DFT results

When NaIrTe<sub>2</sub> [P6<sub>3</sub>/mmc] (under biaxial strain of +1.5% in the (0001) plane) is calculated with DFT-HSE06, the calculated E<sub>g</sub>^dir is 1.125 eV, the energy relative to the unstrained structure is 5.026 meV atom⁻¹ and the mean in-plane normal stress in the tension-positive convention is 2.040 GPa.
We ran HISS on WPt<sub>2</sub>Cu [Cmmm] and found that its V/N is 14.2 Å³ per atom.
We ran WC on YWN<sub>3</sub> [P2<sub>1</sub>/m] (remark: doubtful: it includes the strain energy of another functional's geometry) and found that its formation energy is -1.32 eV/atom.
When Hf<sub>2</sub>Ir<sub>2</sub>BiSb [P-4m2] is calculated with MACE-MPA-0 (machine-learned potential), the V/N is 21.8 Å³ per atom.
When TiSiO4 [I-4] is calculated with MS-B86bl (remark: doubtful), the conduction-band effective mass is 3.80 m_e.
We ran DFT-PBEsol on Y<sub>2</sub>CuZnBi<sub>2</sub>O<sub>2</sub> [P-4m2] and found that its lowest ω<sub>opt</sub>(Γ) (< 0 if imaginary) is 51.67 1/cm.
When InGeS<sub>3</sub> [C2/m] is calculated with DFT (LDA), the calculated E<sub>g</sub>^dir is 0.806 eV.
When LaAgMg<sub>4</sub>In [P4/mmm] is calculated with PBEsol+D3(BJ), the mean density of states in a window of roughly ±0.4 eV centred on E<sub>F</sub> is 0.500 states/eV per atom.
We ran DFT-r2SCAN on MgZn3Y2Si4 [Fmmm] and found that its volumetric mass density is 4.713 g/cm3, its average nearest-neighbor distance ⟨d<sub>NN</sub>⟩ is 2.562 Å, its lattice parameter along the a axis is 7.913 Å, its lattice parameter b is 8.210 Å, its cell parameter along the c axis is 11.08 Å and its average distance from Mg to its 8 nearest neighbors is 2.741 Å.
When ZnCd<sub>2</sub>Al<sub>2</sub>Te<sub>6</sub> [P1] is calculated with DFT-PBEsol, the bulk modulus B is 30 GPa.
When orthorhombic ZnSiN2 [Pna21] (+1.8% shear strain between [001] and [100]) is calculated with DFT-HSE06, the calculated energy gap is 4.84 eV.
We ran optB88-vdW on Hg<sub>2</sub>InAlI<sub>4</sub> [P1] and found that its calculated E<sub>g</sub>^dir is 1.891 eV.
We ran r²SCAN+D3(BJ) on Mo<sub>2</sub>ReSSe<sub>5</sub> [Cm] (under biaxial strain of -0.8% in the (001) plane) and found that its V/N is 19.6 Å³ per atom.
We ran MS2 on lead telluride [P6<sub>3</sub>/mmc] (uniaxially strained by -1.6% along [11-20]) and found that its energy relative to the unstrained structure is 0.903 meV atom⁻¹ and its tension-positive uniaxial stress is -0.525 GPa.
We ran r²SCAN+D3(BJ) on In<sub>3</sub>Ga<sub>5</sub>Se<sub>5</sub>S<sub>3</sub> [P3m1] (under biaxial strain of +1.5% in the (0001) plane) and found that its calculated energy gap is 0.96 eV.
When Li2HF [C2/m] is calculated with PET-OMAD-S (machine-learned potential), the polycrystalline transverse sound velocity is 5.438 km s⁻¹ and the Debye temperature Θ<sub>D</sub> from the average sound velocity is 886.1 K.
We ran DFT-HSE06 on Zn<sub>2</sub>Hg<sub>2</sub>SeS<sub>2</sub>Te [Pm] and found that its calculated energy gap is 0.55 eV.
We ran DFT-HSE06 on NbPt<sub>2</sub>SSe<sub>5</sub> [P3m1] (remark: doubtful: it includes the strain energy of another functional's geometry) and found that its formation energy is -0.61 eV/atom.
We ran BLYP on GeSi<sub>5</sub>C<sub>5</sub>Sn [P3m1] (20 GPa) and found that its calculated energy gap is 0.00 eV.
When TlBiF<sub>4</sub> [R-3m] is calculated with SevenNet-l3i5 (machine-learned potential), the V/N is 19.3 Å³ per atom.
We ran DFT-PBEsol on Hf<sub>3</sub>MoC<sub>4</sub> [Pmmm] and found that its Debye temperature Θ<sub>D</sub> from the average sound velocity is 589.1 K.
We ran WC on Na<sub>2</sub>Fe<sub>2</sub>OS<sub>2</sub> [I4/mmm] and found that its total magnetic moment per atom is 1.12 Bohr magnetons per atom.
When Au<sub>3</sub>AsTe<sub>4</sub> [I-42m] (under biaxial strain of +1.5% in the (001) plane) is calculated with DFT-PBEsol (remark: without LO-TO splitting), the highest Γ-point phonon frequency is 169 1/cm.
We ran DFT-PBEsol on Cs<sub>4</sub>Sn<sub>3</sub>PbSb<sub>4</sub> [P3m1] (under biaxial strain of -2.4% in the (10-10) plane) and found that its calculated energy gap is 0.33 eV.